Computed values

compound & space group & case & functional & remark & result \\
\hline
ReO3-type ZrCaF$_6$(001) surface & - & 4.3 Å thin film & N12 & doubtful: it includes the strain energy of another functional's geometry & surface energy 0.3 J/m2 \\
Cu2InGa3Te8 & F222 & - & DFT (PBEsol) & - & E$_{form}$ -0.2 eV/atom \\
HgCd$_4$S$_5$ & Imm2, No. 44 & - & DFT (PBEsol) & - & frequency of the lowest Γ-point optical mode (negative values denote imaginary frequencies) 27.91 cm^-1 \\
AuFeSb$_4$ & P2/m, No. 10 & - & DFT (PBEsol) & - & mean atomic volume 22 Å³/atom \\
AlCo$_3$Zr$_2$ & P6$_3$/mmc, No. 194 & - & DFT (PBEsol) & - & bulk modulus 177 GPa \\
SnNi$_2$Y$_2$(010) surface & Immm, No. 71 & 11.1 Å thin film & DFT (PBEsol) & - & surface energy 1.4 J/m2 \\
Pb$_3$MgS$_4$ & R-3m, No. 166 & $\mathrm{Mg_{S}}^{0}$ (next to 3 Mg and 3 Pb), pure-element reservoirs, 32-atom supercell & DFT (LDA) & - & formation enthalpy 3.7 eV \\
Ga$_4$Mn & R-3m, No. 166 & $\mathrm{Cu_{Ga}}$, site fraction 1/24 & DFT (r2SCAN) & - & DOS near E$_F$ (about ±0.4 eV) 0.246 states/eV per atom; net spin magnetic moment per cell 0.000 μ_B; largest on-site spin moment 1.877 μ_B \\
Ca$_4$GeS$_5$ & I4, No. 79 & - & DFT (PBEsol) & - & E$_{form}$ -1.8 eV/atom \\
LiSbS & P2$_1$/m, No. 11 & - & DFT (PBEsol) & - & frequency of the lowest Γ-point optical mode (negative values denote imaginary frequencies) 40.51 cm^-1 \\
InSc$_3$N$_4$ & Pmmn, No. 59 & $\mathrm{Mn_{Sc}}$ (site 2 of 3), site fraction 1/12 & DFT (r2SCAN) & - & net spin magnetic moment per cell 4 μ_B; largest on-site spin moment 3.639 μ_B \\
PtSc$_6$Se$_5$ & C2/m, No. 12 & - & DFT (PBEsol) & - & bulk modulus 83 GPa \\